Simulation summary

monoclinic HfO2 (P21/c), interstitial Au, net spin 0 μB at charge +1 and 1 μB at charge 0 by DFT (r2SCAN) (remark: one charge is never the lowest (negative U); such barriers missed their lab check, and real ones can be far lower) -> Marcus activation energy for electron capture by the defect in charge state +1 0.02 eV